Relaxed structures from a DFT study of the gas-phase ligand exchange HfHI3 + SiH4 → HfH2I2 + SiH3I

They can include metastable forms and fragments. Learned potentials proposed many of the starting structures.

The products' complex (5 H, 1 Hf, 3 I and 1 Si atoms, singlet), relaxed in ωB97X-D3(BJ):
10
pbc="F F F"
Hf 0.342 1.526 -0.824
H -1.195 2.538 -0.9
I -1.741 0.232 0.816
I 1.468 2.374 -3.078
I 1.892 2.114 1.271
Si -0.445 -1.854 0.945
H -0.636 -2.561 -0.334
H 0.953 -1.472 1.216
H -1.029 -2.609 2.077
H 0.39 -0.287 -1.189
